First-principles data

fluorinated ZnO(10-10) in the wurtzite structure, 11.9×10¹⁴ F/cm², ligand transfer F* + SOCl2 → Cl* + SOFCl, which hands Cl to a top Zn atom (originally bonded to 4 F and 1 O), A = 1.34 nm² per surface cell by ωB97M-V//r2SCAN+rVV10 (remark: r2SCAN+rVV10 missed its lab check on barriers; the product has a lower form; the surface is metastable, as it has a lower form) => overall barrier (largest rise from any state to a later one, desorption included) 0.75 eV
a-InGaZnO4 (cooling rate 270 K/ps), O atom (bonded to 2 In, 1 Ga and 1 Zn; 2.44 Å from the defect) at interstitial H (charge -1; as H on metal; nearest metals Ga at 1.7 Å, Zn at 1.8 Å, Zn at 2.6 Å, In at 3.0 Å and Ga at 3.1 Å) by r2SCAN (remark: such values missed their lab check; a learned potential made the glass; usually not the lowest form at this charge) => quadrupole coupling C_Q of ¹⁷O 1.86 MHz, field-gradient asymmetry η 0.75
AlN (11-20) surface, otherwise clean, reaction NH3(g) + H* → NH2* + H2(g) (exchange with a surface group; the molecule's H atom bonds to the surface group's H atom, and the rest of the molecule stays on the surface) at a surface Al atom, lateral cell area of 1.07 nm² by RPBE//r2SCAN+rVV10 (remark: not checked against measurements) => adsorption energy before reaction (negative if bound) -1.51 eV, reaction energy (from the separated reactants to the separated products) -0.46 eV, reaction energy (from the separated reactants to the adsorbed products, before desorption) -0.47 eV, desorption energy of the gaseous product 0.01 eV
amorphous In-Ga-Zn oxide (In:Ga:Zn = 5:1:6), Zn atom (bonded to 4 O; 2.29 Å from the defect) at interstitial H (charge -1; as a hydroxyl; nearest metals Zn at 2.3 Å, Zn at 2.4 Å, Zn at 2.8 Å, Zn at 2.8 Å and In at 2.8 Å) by LAK on r2SCAN geometries (remark: such values missed their lab check; a learned potential made the glass; it may ionize in a larger cell; metals trap two of the electrons, and in HSE06 such forms are almost never as stable as charge +1; includes a lasting rearrangement of the glass) => quadrupole coupling C_Q of ⁶⁷Zn 31.7 MHz
a-Si3N4 slab terminated by NH2 (4.3 nm⁻²) and NH (4.3 nm⁻²), benzoic acid adsorbed, slab cell with a surface area of 1.16 nm² by transition-state theory on ωB97M-V//r2SCAN+rVV10 (remark: not checked against measurements; one patch of a glass that a learned potential made; the slab has a lower form) => Arrhenius activation energy of molecular desorption (250 °C) 1.09 eV, log10 of the rate constant of molecular desorption in s⁻¹ (150 °C) 5.3, log10 of the rate constant of molecular desorption in s⁻¹ (250 °C) 7.8, log10 of the rate constant of molecular desorption in s⁻¹ (350 °C) 9.5, log10 of the rate constant of molecular desorption in s⁻¹ (450 °C) 10.7
wurtzite GaN (P63mc), Fe on Ga's site next to a vacancy of Ga, charge -3, spin 5/2, about C1 symmetry, nucleus: Ga with 4 N at 1.85 to 1.99 Å, 3.14 Å from the atom with the most spin by DD-PBE0 on HSE06 geometries (remark: the isotropic part lacks core polarization) => isotropic ⁶⁹Ga hyperfine coupling a 21.0 MHz, axial ⁶⁹Ga hyperfine coupling b (A∥ = a + 2b) 1.65 MHz
beta-gallium oxide (C2/m), missing oxygen atom, 4-coordinate O site, mean O–Ga bond length 2.01 Å, spin-only moments 0 μB (charge +2) and 1 μB (charge +1), charge +1 in a higher-lying local minimum by DD-r2SCAN (remark: one charge is never the lowest (negative U); such values missed their lab check) => vertical photoionization energy (electron release from charge +1) 2.12 eV
rutile-phase TiO2 containing 1 Al and 1 Ta in place of Ti atoms per 8 formula units, film orientation: (101), in-plane lattice: clamped to SnO2, space group: P1, configuration: lowest in energy found by r2SCAN+rVV10 (remark: not checked against measurements; for one orientation of the dopants) => strain energy relative to the stress-free cell 121.8 meV per formula unit, mean in-plane stress (positive if tensile) 12.2 GPa, strain imposed on the film's plane through the basal lattice constant (positive if tensile) 3.64 %, strain imposed on the film's plane through lattice constant c (positive if tensile) 8.25 %
amorphous In-Ga mixed oxide with a molar In-to-Ga ratio of 1:5, In atom (bonded to 6 O; 4.00 Å from the defect) at an O vacancy (charge 0; the missing O was bonded to 3 Ga; nearest metals Ga at 1.5 Å, Ga at 1.6 Å, Ga at 2.2 Å, Ga at 3.5 Å and Ga at 3.9 Å) by LAK on r2SCAN geometries (remark: such values missed their lab check, which had only other elements; a learned potential made the glass) => quadrupole coupling C_Q of ¹¹⁵In -249 MHz
free-standing 2H-WSe2 monolayer containing Cl_Se next to V_Se in the opposite Se sublayer by HSE06 (remark: not checked against measurements) => formation energy when neutral (from Cl2 gas and solid Se) 3.66 eV
Ru(0001) with 4.0 Cl/nm² on the terrace, etch step *RuOCl2 + *Cl → RuOCl3(g) (the Ru is an adatom, and takes Cl from the terrace), A = 1.01 nm² per surface cell by transition-state theory on r2SCAN+rVV10 (remark: not checked against measurements; the products lie above the transition state; the saddle may be that of another motion) => log10 of the rate constant of crossing the barrier in s⁻¹ (25 °C) 3.0, log10 of the rate constant of crossing the barrier in s⁻¹ (250 °C) 7.1, log10 of the rate constant of crossing the barrier in s⁻¹ (600 °C) 9.3
cubic gallium arsenide (F-43m), substitutional Sb on the Ga site at the (111) intrinsic stacking fault, in the q = 0 charge state by r2SCAN (VASP) (remark: not checked against measurements) => segregation energy (on the site nearest the fault plane, negative if bound) -0.264 eV, change in the fault energy per 1% of sites (of the Ga sites, estimated for a dilute random solution) -4.7 mJ/m²
gaseous AlH3(C2H4)⁺, doublet, rearranged, cation of: (ethylene)trihydridoaluminium by ωB97X-D3(BJ) => zero-point energy 2.229 eV
clean Si0.75Ge0.25(001)-2×1, band of the Si-Si stretch of SiH2 bonded to two Si (mixed with the motion of the slab's own bonds; Si-Si stretch of SiH2 bonded to Si; one mode per cell) at the reacting site after the step Si2H6(g) → Si2H5* + H* (at the two atoms of one dimer (bare Si and bare Si)), A_cell = 2.4 nm² by PBEsol (remark: not checked against measurements; the product may have lower forms) => infrared intensity (per cell, field normal to the surface) 0.1 km/mol
freestanding ZrO2 membrane with (110) faces and 4 cation layers, derived from the centrosymmetric Pbcn polymorph, 2 adsorbed H2O per face per 39 Å² surface unit cell, indices based on a 5.0 × 5.6 × 5.2 Å unit cell by one-shot HSE06 on r2SCAN+rVV10 orbitals and geometries (remark: not checked against measurements; the Pbcn crystal isn't quite a minimum; it may have no barrier to the lower form; sensitive to the arrangement of H; only metastable; the k-mesh can miss a band edge) => ionisation energy (mean of both faces) 7.39 eV, electron affinity (mean of both faces) 1.46 eV, computed band gap (counting any surface states) 5.93 eV
gas-phase abstraction Ni(dmap)2 + OH → Ni(CH3N(CH3)CH2C(CH3)O)(dmap) + H2O, dmap: 1-dimethylamino-2-propoxide by ωB97X-D3(BJ) => C-H distance (reacting bond in the first reactant) 1.12 Å, C-H Mayer bond order (reacting bond in the first reactant) 0.91, Hirshfeld charge on the Ni in the first reactant 0.17 e, Hirshfeld charge on the C at the reaction site in the first reactant 0.00 e
pseudomorphic Al overlayer on Ir(100), 2-layer film by r2SCAN+rVV10 => work function 4.62 eV, shortest distance from the first layer to substrate Ir 2.59 Å, Bader charge per atom of the first layer 1.48 e, magnitude of the top layer's Hirshfeld spin moment per atom 0.00 μB
amorphous oxide with a metal composition of In:Ga:Zn = 1:2:1, O atom (neighbours Ga at 1.86 Å (which has 5 O), Zn at 1.88 Å (4 O), In at 2.20 Å (5 O); 3.08 Å from the defect) at an O vacancy (charge 0; the missing O was bonded to 3 In; nearest metals In at 1.8 Å, In at 2.0 Å, In at 2.6 Å, Ga at 3.4 Å and Ga at 4.0 Å) by LAK with a full core hole on r2SCAN geometries (remark: such values missed their lab check; a learned potential made the glass; includes a lasting rearrangement of the glass) => shift of the onset of the O K-edge absorption (relative to the same atom without the defect) -0.35 eV, shift of the centroid of the O K-edge absorption (relative to the same atom without the defect) 0.05 eV
low-cristobalite SiO2 (101) facet terminated by single silanols at 4.9/nm², surface O atom (bonded to Si, and to Mg of the adsorbate; 0.3 Å below the adsorbate-free surface's top heavy atom) beside the adsorbed product of the step Mg-O-H* + Hf(NMe2)4 → Mg-O-Hf(NMe2)3* + HNMe2 (earlier: MgCp2 binds at O-H and loses Cp as CpH, then H2O replaces the grafted group's Cp with OH, releasing CpH), coverage = 0.61/nm2 by r2SCAN+rVV10 (remark: the product may have lower forms) => bond length O-Si 1.57 Å, bond length O-Mg (to the adsorbate) 1.85 Å
gaseous CH3C(O)CHCO by PBE0-D3(BJ) => shortest C-H distance 1.080 Å, longest C-H distance 1.09 Å, shortest C-C distance 1.320 Å, longest C-C distance 1.51 Å, shortest C-O distance 1.150 Å, longest C-O distance 1.21 Å
dissociative electron capture by gaseous Fe(CO)(NO)2 to form the Fe(NO)2⁻ anion and neutral CO by B2GP-PLYP-D3(BJ)//ωB97X-D3(BJ) (remark: not checked against measurements) => thermochemical threshold energy at 0 K -0.25 eV
neutral Mn atom interacting with a neutral Cs atom in vacuum, energies in the center-of-mass system, classical scattering by the repulsive branch of the lowest state identified by scalar-relativistic PBE0 (remark: not checked against measurements) => momentum-transfer cross section (at 100 eV) 4.52 Å², momentum-transfer cross section (at 300 eV) 2.81 Å², momentum-transfer cross section (at 1000 eV) 1.51 Å², momentum-transfer cross section (at 3000 eV) 0.791 Å²
baddeleyite-type hafnium oxide, palladium interstitial, Δμi = 0 for all elements, relative to the elemental phases by r2SCAN with HSE06 band edges (remark: a lower state may be missing; not checked against measurements) => formation energy with Fermi level in mid gap 3.99 eV, most stable charge with Fermi level in mid gap 2 e
SiF2_ad → SiF_ad + F_ad on δ-Ni2Si (100) (Ni-terminated, axes b < a < c) by harmonic transition-state theory on RPBE//rev-vdW-DF2 => log10 of the forward rate constant in s⁻¹ (200 °C) 2.0, log10 of the forward rate constant in s⁻¹ (300 °C) 3.8, log10 of the forward rate constant in s⁻¹ (400 °C) 5.1, log10 of the backward rate constant in s⁻¹ (300 °C, per site at unit coverages) 6.9, log10 of the reaction probability per collision from the gas (300 °C) 0.0